| compound | space group | system | theory | remark | result |
|---|---|---|---|---|---|
| Ga5AlN3Sb3 | Cm, monoclinic | - | r2SCAN meta-GGA | - | volume 18.4 Å3/atom |
| La4Ga2Al | R-3m, rhombohedral | point defect Sn_{Ga}, 1 in 8 | BLYP | - | density of states N(E) averaged over approximately EF ± 0.4 eV 0.985 states/eV per atom |
| SrSnF6 | Fm-3m | (001) surface, 17.5 Å film | DFT-LDA | - | ionization potential 9.37 eV |
| Zr4RhCu3 | R-3m, rhombohedral | point defect Cu_{Zr}[0] (8-fold site), 32-atom cell, from the pure elements | HSE06 hybrid DFT | doubtful: it includes the strain energy of another functional's geometry | formation enthalpy 0.85 eV |
| MgHfNi2Bi2(110) slab | I-42d, tetragonal | 6.5 Å film | optB88-vdW | - | computed band gap 0.00 eV |
| ScPt12Sn3 | P4/mmm | neutral Pt vacancy (site 5 of 5), 32-atom cell | vdW-DF3-opt1 | - | density of states N(E) averaged over approximately EF ± 0.4 eV 0.442 states/eV per atom |
| Zr5Sn4 | P6_3/mcm, hexagonal | - | DFT-LDA | - | density of states N(E) averaged over approximately EF ± 0.4 eV 0.574 states/eV per atom |
| HgZn2SSe2 | Pm, monoclinic | point defect Ga_{Zn} (site 2 of 4), 1 in 8 | DFT (PBEsol) | - | ΔE_sub 0.93 eV |
| La2Pd6In(10-11) slab | P-3m1, trigonal | 15.5 Å film | SG4 | - | work function 2.80 eV |
| Li2CrF6 | P4_2/mnm, tetragonal | - | HSE06 hybrid DFT | doubtful | computed widest DOS gap near the Fermi level EF 3.020 eV |
| Mo2Ru3Co2 | P3m1, trigonal | - | optB86b-vdW | doubtful | density of states N(E) averaged over approximately EF ± 0.4 eV 1.082 states/eV per atom; degree of spin polarisation around EF -8.00 %; largest on-site spin moment 1.575 μB |
| MnNiCu2(100) slab | I-4m2, tetragonal | 3.6 Å film | r2SCAN+rVV10 | - | total magnetic moment per atom 1.24 μB per atom |